r²SCAN run on ordered K0.25Na0.75I (Cmmm) finished: conduction-band effective mass = 0.31 m_e
SOGGA run on La2LuScO6 (P-6m2) finished: conduction-band effective mass = 0.50 m_e
r²SCAN run on Ca2WSeO8 (P2/c), uniaxial strain ε = +0.75% along [100] finished: conduction-band effective mass = 1.06 m_e
LDA+U run on ordered Cd0.5Zn0.5Te0.25S0.75 (Cm) finished: conduction-band effective mass = 0.11 m_e
vdW-DF-cx run on Tl4MnHfF12 (R-3m), P = 6 GPa finished: conduction-band effective mass = 7.00 m_e
HSE06 run on BeCd3S4 (I-42m), uniaxial strain ε = +2% along [110] finished: conduction-band effective mass = 0.21 m_e
r2SCAN+rVV10 run on SnSe (stannous selenide) (P2_1/m), ε = -3% along [100], all other strain components zero (remark: doubtful: the gap is so narrow that the bands may be inverted) finished: conduction-band effective mass = 0.18 m_e
WC run on AlB2P2Sb (P3m1) finished: conduction-band effective mass = 0.36 m_e
HSE06+D3(BJ) run on C4H5N3O5 (P-1), under biaxial strain of -1.2% in the (001) plane (remark: doubtful) finished: conduction-band effective mass = 3.70 m_e
r²SCAN run on ordered HgBe2S1.5Se1.5 (P3m1) finished: conduction-band effective mass = 0.25 m_e
r²SCAN run on Pb5ZnSe6 (C2/m), uniaxial strain ε = +1% along [001] (remark: doubtful) finished: conduction-band effective mass = 0.19 m_e
PBEsol run on LiBa2CuSb2 (P-6m2) (remark: doubtful: the gap is so narrow that the bands may be inverted) finished: conduction-band effective mass = 0.31 m_e
PBEsol run on Yb2O2S (ytterbium oxysulfide) (P-3m1), P = 6 GPa finished: conduction-band effective mass = 0.63 m_e
PBEsol run on antiferroelectric lead(II) zirconate, under biaxial strain of +1% in the (001) plane finished: conduction-band effective mass = 0.36 m_e
PBEsol run on La5AgS8 (I-4), under biaxial strain of +1.6% in the (100) plane finished: conduction-band effective mass = 0.72 m_e
optB88-vdW run on Y2O2Te (I4/mmm), -1% biaxial strain in the (110) plane (remark: doubtful) finished: conduction-band effective mass = 2.09 m_e